Simulation summary

Iron incorporated on the cobalt sublattice (next to 10 Co and 2 Cu) in CuCo5 (space group Pmn2_1, #31) (10% Fe) was studied in r²SCAN, where its N(E) within ~0.4 eV of EF equals 0.723 states/eV per atom, its electron spin polarization in an energy window around EF equals -62.81 %, its total spin moment per cell equals 18.57 Bohr magnetons and its largest on-site spin moment equals 2.842 Bohr magnetons. Within PBEsol, ZrAuIn (space group P63mc) (remark: without LO-TO splitting) is found to have a highest phonon wavenumber at q = 0 (without LO–TO splitting) of 189 cm^-1. La substituting for Ba in BaSrBiSbO6 (space group R3) (1 in 4) was studied in r²SCAN, where its energy of substitution equals 0.0 eV. Neutral antisite copper on the palladium sublattice in CuPdV3 (space group I4mm, #107) (25-atom cell) was studied in r2SCAN+SOC, where its N(E) within ~0.4 eV of EF equals 0.852 states/eV per atom. Al2Ga3Y (space group P-3m1, #164) was studied in MACE-MPA-0 (machine-learned potential), where its polycrystalline shear modulus in the Voigt-Reuss-Hill approximation equals 22.93 GPa, its aggregate Young's modulus Y (VRH) equals 62.31 GPa, its C11 equals 113.0 GPa, its C12 equals 71.29 GPa, its C13 equals 50.85 GPa and its C33 equals 96.56 GPa. Within PBEsol, neutral antisite copper on the nickel sublattice in CuNiPd (space group I4mm, #107) (27-atom cell) is found to have a N(E) within ~0.4 eV of EF of 1.236 states/eV per atom, an electron spin polarization in an energy window around EF of -36.39 % and a largest on-site spin moment of 0.513 Bohr magnetons. Within r2SCAN+D3(BJ)-ATM, Mg5VO6 (space group C2/m) is found to have a net magnetization of 0.2 Bohr magnetons per atom. Cadmium incorporated on the indium sublattice (site 3 of 3) in ordered In0.5Al0.5P0.5Sb0.5 (space group Pmm2, #25) (1 in 6) was studied in DD-r2SCANH (remark: doubtful), where its total spin moment per cell equals 0.000 Bohr magnetons and its largest on-site spin moment equals 0.000 Bohr magnetons. Within PBEsol, SnRaF6 (space group R-3, #148) is found to have an average electron effective mass of 0.55 m_0. ordered Ba0.75Sr0.25O (space group Cmmm, #65) was studied in r2SCAN+rVV10 (remark: doubtful), where its average electron effective mass equals 0.51 m_0. Within PBEsol, zinc incorporated on the indium sublattice (4-fold site) in In3O4 (space group I4_1/amd, #141) (1 in 12) is found to have an energy of substitution of -0.6 eV. a (110)-oriented PtCaAs surface (space group Pmc2_1, #26) (3.9 Å film) was studied in r²SCAN, where its IP equals 2.8 eV. In3Al3P2As3Sb (space group Pmm2, #25) was studied in SCAN+rVV10, where its calculated band gap Eg equals 0.9 eV. Within PBEsol, GaHg2CuS4 (space group I-4, #82) is found to have a polycrystalline shear modulus in the Voigt-Reuss-Hill approximation of 24.21 GPa, an aggregate Young's modulus Y (VRH) of 65.32 GPa, a C11 of 92.82 GPa, a C12 of 63.65 GPa and a C13 of 62.09 GPa. a (10-10)-oriented D019 Ir3W surface (9.5 Å film) was studied in r2SCAN+D3(BJ)-ATM, where its WF equals 5.1 eV. In substituting for Si in Nb5Si3 (space group P63/mcm) (1 in 12) was studied in r2SCAN+SOC (remark: doubtful: it includes the strain energy of another functional's geometry), where its energy of substitution equals 2.2 eV.